Calculations on Ag2MnF6 (space group P-3) with r2SCAN+U and HSE06 yield an ε_inf of 3.32, an ionic dielectric constant of 3.62, a real part of the refractive index of 1.82, a refractive index anisotropy (Δn) of 0.017, a below-bandgap Fresnel reflectance of 0.085 and an electronic polarizability of 12.2 Å³ per formula unit.

With r2SCAN, we obtain for calcium acetylide (space group I4/mmm, no. 139) an ε_inf of 3.73, an ionic dielectric constant of 5.58, a real part of the refractive index of 1.93, a refractive index anisotropy (Δn) of 0.252, a below-bandgap Fresnel reflectance of 0.101 and an electronic polarizability of 5.43 Å³ per formula unit. Measurements on it find a refractive index of 1.75 and a size of the birefringence of 0.05 (at 589 nm).

Calculations on potassium tetraselenoantimonate (space group R3c, no. 161) with HSE06 yield an ε_inf of 4.27, a real part of the refractive index of 2.07, a refractive index anisotropy (Δn) of 0.019, a below-bandgap Fresnel reflectance of 0.121 and an electronic polarizability of 31.3 Å³ per formula unit.

Calculations on Ba1 S3 Sr1 Zn1 (space group Pnma, no. 62) with r2SCAN and r2SCAN+rVV10 yield an ε_inf of 4.96, an ionic dielectric constant of 6.48, a real part of the refractive index of 2.23, a refractive index anisotropy (Δn) of 0.017, a below-bandgap Fresnel reflectance of 0.145 and an electronic polarizability of 20.2 Å³ per formula unit.

Calculations on Pb1 S4 Tl2 Zr1 (space group C2/c, no. 15) with r2SCAN and r2SCAN+rVV10 yield an ε_inf of 9.38, an ionic dielectric constant of 25.5, a real part of the refractive index of 3.06, a refractive index anisotropy (Δn) of 0.090, a below-bandgap Fresnel reflectance of 0.258 and an electronic polarizability of 35.7 Å³ per formula unit.

Calculations on Ga2 O7 Sb2 Sr1 (space group R32, no. 155) with HSE06 yield an ε_inf of 3.29, a real part of the refractive index of 1.81, a refractive index anisotropy (Δn) of 0.141, a below-bandgap Fresnel reflectance of 0.084 and an electronic polarizability of 21.0 Å³ per formula unit.

With r2SCAN, we obtain for dmitryivanovite (monocalcium aluminate) an ε_inf of 2.81, an ionic dielectric constant of 6.59, a real part of the refractive index of 1.68, a refractive index anisotropy (Δn) of 0.026, a below-bandgap Fresnel reflectance of 0.064 and an electronic polarizability of 7.86 Å³ per formula unit. As measured, it has a refractive index of 1.643 (at 589 nm) and a size of the birefringence of 0.02 (single crystal, at 589 nm).

With HSE06, we obtain for sodium arsenide (space group P6₃/mmc, no. 194) an ε_inf of 7.36, a real part of the refractive index of 2.71, a refractive index anisotropy (Δn) of 0.027, a below-bandgap Fresnel reflectance of 0.213 and an electronic polarizability of 16.0 Å³ per formula unit.

Calculations on calcium hafnate (space group Imma, no. 74) with r2SCAN yield an ε_inf of 4.07, an ionic dielectric constant of 46.3, a real part of the refractive index of 2.02, a refractive index anisotropy (Δn) of 0.011, a below-bandgap Fresnel reflectance of 0.114 and an electronic polarizability of 7.77 Å³ per formula unit.

With HSE06, we obtain for Cu1 Ge1 In1 Se4 (space group I4̄, no. 82) an ε_inf of 7.37, a real part of the refractive index of 2.72, a refractive index anisotropy (Δn) of 0.045, a below-bandgap Fresnel reflectance of 0.213 and an electronic polarizability of 28.5 Å³ per formula unit.

With r2SCAN, we obtain for MgZrN2 (space group Pnma) an ε_inf of 6.20, an ionic dielectric constant of 15.6, a real part of the refractive index of 2.49, a refractive index anisotropy (Δn) of 0.227, a below-bandgap Fresnel reflectance of 0.182 and an electronic polarizability of 8.04 Å³ per formula unit.

Calculations on CuScTe2 (space group R3m) with HSE06 yield an ε_inf of 10.3, a real part of the refractive index of 3.20, a refractive index anisotropy (Δn) of 0.172, a below-bandgap Fresnel reflectance of 0.275 and an electronic polarizability of 18.8 Å³ per formula unit.

Calculations on AuCrSnS3 (space group Cmcm) with r2SCAN and PBEsol+U yield an ε_inf of 17.8, an ionic dielectric constant of 8.34, a real part of the refractive index of 4.22, a refractive index anisotropy (Δn) of 0.113, a below-bandgap Fresnel reflectance of 0.381 and an electronic polarizability of 25.2 Å³ per formula unit.

Calculations on lead thiosilicate (space group P2₁/c, no. 14) with r2SCAN yield an ε_inf of 6.76, an ionic dielectric constant of 24.9, a real part of the refractive index of 2.60, a refractive index anisotropy (Δn) of 0.177, a below-bandgap Fresnel reflectance of 0.198 and an electronic polarizability of 28.4 Å³ per formula unit.

With HSE06, we obtain for Bi2 Br1 Eu1 O4 (space group P4/mmm, no. 123) an ε_inf of 5.23, a real part of the refractive index of 2.29, a refractive index anisotropy (Δn) of 0.163, a below-bandgap Fresnel reflectance of 0.153 and an electronic polarizability of 19.9 Å³ per formula unit.

Calculations on Cr2 O6 Sn1 Sr1 (space group R3, no. 146) with r2SCAN+U and HSE06 yield an ε_inf of 4.54, an ionic dielectric constant of 7.56, a real part of the refractive index of 2.13, a refractive index anisotropy (Δn) of 0.052, a below-bandgap Fresnel reflectance of 0.130 and an electronic polarizability of 14.8 Å³ per formula unit.

Calculations on DyCuOSe (space group P4/nmm) with HSE06 yield an ε_inf of 6.51, a real part of the refractive index of 2.55, a refractive index anisotropy (Δn) of 0.176, a below-bandgap Fresnel reflectance of 0.191 and an electronic polarizability of 10.1 Å³ per formula unit.

Calculations on Cu2 Ge1 S2 Te2 Zn1 (space group C2, no. 5) with r2SCAN yield an ε_inf of 11.8, an ionic dielectric constant of 2.50, a real part of the refractive index of 3.43, a refractive index anisotropy (Δn) of 0.337, a below-bandgap Fresnel reflectance of 0.301 and an electronic polarizability of 33.6 Å³ per formula unit.

Calculations on La1 O6 Sb1 Ti1 (space group P312, no. 149) with r2SCAN yield an ε_inf of 4.24, an ionic dielectric constant of 17.3, a real part of the refractive index of 2.06, a refractive index anisotropy (Δn) of 0.164, a below-bandgap Fresnel reflectance of 0.120 and an electronic polarizability of 15.2 Å³ per formula unit.

With HSE06, we obtain for Cd1 Mg1 Se1 Te1 (space group Cc, no. 9) an ε_inf of 5.52, a real part of the refractive index of 2.35, a refractive index anisotropy (Δn) of 0.006, a below-bandgap Fresnel reflectance of 0.162 and an electronic polarizability of 17.4 Å³ per formula unit.

With r2SCAN, we obtain for B10 Ba2 O17 (space group P1̄, no. 2) an ε_inf of 2.70, an ionic dielectric constant of 4.06, a real part of the refractive index of 1.64, a refractive index anisotropy (Δn) of 0.078, a below-bandgap Fresnel reflectance of 0.059 and an electronic polarizability of 27.1 Å³ per formula unit.

With HSE06, we obtain for Cr1 O3 W1 (space group P2₁/c, no. 14) an ε_inf of 8.41, a real part of the refractive index of 2.90, a refractive index anisotropy (Δn) of 0.585, a below-bandgap Fresnel reflectance of 0.237 and an electronic polarizability of 9.53 Å³ per formula unit.

With r2SCAN, we obtain for O7 Sc2 Ti2 (space group C2/m, no. 12) an ε_inf of 4.28, an ionic dielectric constant of 10.8, a real part of the refractive index of 2.07, a refractive index anisotropy (Δn) of 0.093, a below-bandgap Fresnel reflectance of 0.121 and an electronic polarizability of 17.9 Å³ per formula unit.

With r2SCAN and HSE06, we obtain for Ag1 F6 Ti1 (space group P1̄, no. 2) an ε_inf of 2.73, an ionic dielectric constant of 6.45, a real part of the refractive index of 1.65, a refractive index anisotropy (Δn) of 0.172, a below-bandgap Fresnel reflectance of 0.060 and an electronic polarizability of 9.66 Å³ per formula unit.